Simulation summary

When N substituting for O (NO) (site 1 of 3) in orthorhombic SiO$_{2}$ [Pnnm] (6.25% N) is calculated with optB88-vdW, the M$_{tot}$ per cell is 1 Bohr magnetons and the maximum local spin moment is 0.827 Bohr magnetons.
We ran PBEsol on Ag substituting for Mg (AgMg) (site 1 of 3) in trigonal Zn$_{4}$CdMg$_{3}$S$_{8}$ [P3m1] (1 in 9) (remark: doubtful) and found that its M$_{tot}$ per cell is 0.162 Bohr magnetons and its maximum local spin moment is 0.033 Bohr magnetons.